Computed values

With PET-OMAD-S (machine-learned potential), we obtain for a neutral Ge vacancy (site 2 of 4) in Si3Ge5 (space group Pmm2) (under +0.75% of biaxial strain in the (100) plane ({110} on the underlying cubic axes), 32-atom cell, Ge-rich) a formation energy of 2.44 eV.
With PW91, we obtain for a neutral H interstitial in NiO (space group R-3m) (28-atom cell, O-rich) (remark: doubtful: it includes the strain energy of another functional's geometry) a formation energy of 1.99 eV.
With PET-MAD-S 1.6 (machine-learned potential), we obtain for a neutral N antisite on the C site in HfZr3CN3 (space group Pmmm, #47) (32-site supercell, all Δμ = 0 relative to the elemental phases) a formation energy of -1.54 eV.
Calculations on a neutral C-site vacancy (site 2 of 2) in ordered Si2.5Ge0.5C2 (space group Cm, #8) (30-site supercell, all Δμ = 0 relative to the elemental phases) with r²SCAN+SOC (remark: doubtful: it includes the strain energy of another functional's geometry) yield a formation energy of 3.89 eV.
Calculations on a neutral Y antisite on the Sc site (site 2 of 3) in YSc5N6 (space group P2/m, #10) (24-site supercell, all Δμ = 0 relative to the elemental phases) with DFT (PBEsol) yield a formation energy of 0.95 eV.
Calculations on a neutral Se antisite on the S site (next to 2 Mg and 4 Pb) in Mg2Pb2SSe3 (space group P1, #1) (32-site supercell, all Δμ = 0 relative to the elemental phases) with DFT (PBEsol) yield a formation energy of 0.14 eV.
Calculations on a neutral Ti-site vacancy in tetragonal SrTiO3 (space group I4/mcm, #140) (30-site supercell, all Δμ = 0 relative to the elemental phases) with DFT (PBE) yield a formation energy of 14.60 eV.
Calculations on a neutral N-site vacancy (next to 4 Hf and 2 Ti) in ordered Hf0.5Ti0.5N (space group P4/mmm, #123) (32-site supercell, all Δμ = 0 relative to the elemental phases) with PET-OMat-S (machine-learned potential) yield a formation energy of 3.54 eV.
With PET-MAD-S 1.6 (machine-learned potential), we obtain for neutral interstitial N in Ta6C2N (space group P312, #149) (27-site supercell, all Δμ = 0 relative to the elemental phases) a formation energy of -1.22 eV.
Calculations on a neutral Cr-site vacancy in CuCrS2 (space group R3m, #160) (+3% biaxial (0001) strain, 28-atom supercell, elemental reference states) with DFT (r2SCAN) (remark: doubtful: it includes the strain energy of another functional's geometry) yield a formation energy of 3.18 eV.
Calculations on a neutral Pd-site vacancy in PtPdTe4 (space group P2_1/c, #14) (24-site supercell, all Δμ = 0 relative to the elemental phases) with rVV10 (remark: doubtful) yield a formation energy of 0.78 eV.
With SevenNet-0 (machine-learned potential), we obtain for a neutral Co-on-Ta antisite in TaIrCo2 (space group P4/mmm) (32-atom cell, from the pure elements) a formation energy of 1.93 eV.
Calculations on a neutral In interstitial in InAlN2 (space group Pmn21) (32-atom cell, from the pure elements) with DFT-LDA yield a formation energy of 7.68 eV.
Calculations on a neutral Mo vacancy in TaMoSe4 (space group P-6m2) (24-atom cell, from the pure elements) with optB88-vdW (remark: doubtful: it includes the strain energy of another functional's geometry) yield a formation energy of 4.74 eV.
With DFT-LDA, we obtain for a neutral Hf antisite on the Zr site in HfZrSe2Te2 (space group P2/m, #10) (24-site supercell, all Δμ = 0 relative to the elemental phases) (remark: doubtful: it includes the strain energy of another functional's geometry) a formation energy of 0.24 eV.
Calculations on the neutral Li interstitial in HfWO5 (space group Pmc2_1, #26) (28-site supercell, all Δμ = 0 relative to the elemental phases) with DFT (r2SCAN) (remark: doubtful: it includes the strain energy of another functional's geometry) yield a formation energy of -0.88 eV.